{"formula": "Tl4O4ClFI2", "sg": "Fmm2", "xc": "rVV10", "average volume per atom [Å^3/atom]": 23.3}